{"compound": "UPu₂N₄", "space_group": "Pbam", "method": "DFT-HSE06", "calculated band gap [eV]": 0.92}
{"compound": "Ba2CaCrO6", "space_group": "Fm-3m", "method": "DFT-r2SCAN", "electron density of states mass [m_e]": 2.5, "effective density of conduction states at 300 K [per cm³]": 9.9e+19, "distance to the next conduction band [eV]": 0.59, "hole mass [m_e]": 2.5, "hole density of states mass [m_e]": 8.0, "effective density of valence states at 300 K [per cm³]": 5.7e+20}
{"compound": "CuH₈C₁₀O₄F₆", "space_group": "P1̄", "method": "r2SCAN+rVV10", "calculated band gap [eV]": 1.76}
{"compound": "LiLuCu₂F₈", "space_group": "I422", "method": "DFT-r2SCAN", "nearest neighbours (Cu–F) [Å]": 1.89, "nearest neighbours (Lu–F) [Å]": 2.23, "nearest neighbours (Li–F) [Å]": 2.28}
{"compound": "Fe₃Ni", "space_group": "I4/mmm", "method": "r2SCAN + SOC", "orbital moments (spins along c, Ni) [μB]": 0.052, "orbital moments (spins along a, Ni) [μB]": 0.062}
{"compound": "Ru₂TaSn", "space_group": "I4/mmm", "method": "DFT-r2SCAN", "net moment [μB/atom]": 0.00}
{"compound": "LaPtGa", "space_group": "P6₃/mmc", "method": "DFT-r2SCAN", "permittivity at 633 nm (ε1)": -6.7, "permittivity at 633 nm (ε2)": 8.5}
{"compound": "Rb₄La₃PuO₈", "space_group": "R3̄m", "method": "r2SCAN+U", "energy of formation [eV/atom]": -2.86}
{"compound": "AgAsSeO6", "space_group": "P312", "method": "DFT-r2SCAN", "mean electron mass [m_e]": 0.39}
{"compound": "C₁₂H₁₃CdCl₂N₅", "space_group": "P1̄", "method": "r2SCAN+rVV10 shifted to the HSE06 gap", "onset of direct absorption at 1 per μm [eV]": 4.19, "calculated onset above band gap [eV]": 0.14, "onset of direct absorption at 10 per μm [eV]": 4.48, "direct absorption at 589 nm [per μm]": 0.00, "efficiency of an ideal solar cell 0.5 μm thick by direct absorption [%]": 0.0}
{"compound": "C₁₆H₁₄K₂N₆O₅", "space_group": "C2", "method": "r2SCAN+rVV10", "shear modulus [GPa]": 5.3, "Young's modulus [GPa]": 14.2, "Poisson ratio": 0.35, "density [g/cm³]": 1.68, "hydrostatic bulk modulus [GPa]": 15.1, "universal anisotropy index": 3.0}
{"compound": "SbTeCl", "space_group": "P3m1", "method": "r2SCAN shifted to the HSE06 gap + SOC", "refractive index at long wavelengths": 3.24, "electronic permittivity": 10.5, "refractive index at 589 nm": 4.09, "birefringence at long wavelengths": 0.438, "birefringence at 589 nm": 0.963, "onset of direct absorption at 1 per μm [eV]": 1.48}